Computed values

AuF6Ni2 [C2/m] was studied in r2SCAN+U, where its calculated bandgap equals 1.08 eV.
Within r²SCAN, Ba2CsNpO6 [P21] is found to have a net spin moment of 0.00 μB per atom.
Ca2Al2O5 [Pmc21] was studied in r²SCAN, where its calculated bandgap equals 4.14 eV.
Within GGA-PBE, LiBaGdTe3 [Cmcm] is found to have a site magnetic moment (max.) of 6.91 μ_B, a magnetic polarization J of 0.00 T and a ferromagnetic stabilization energy relative to the lowest competing magnetic order of -3 meV per magnetic atom.